DFT results

[DFT (r2SCAN)] RhIr2Pt (space group P4mm): Bader volume averaged over Rh sites = 13.4 Å^3, Bader volume averaged over Ir sites = 14.3 Å^3, Bader volume averaged over Pt sites = 15.5 Å^3
[DFT (r2SCAN)] monoclinic Ca₂Ba₃Si₂N₆ (space group C2/c): Bader volume averaged over Ba sites = 25.2 Å^3, Bader volume averaged over Ca sites = 13.6 Å^3, Bader volume averaged over Si sites = 3.6 Å^3, Bader volume averaged over N sites = 19.0 Å^3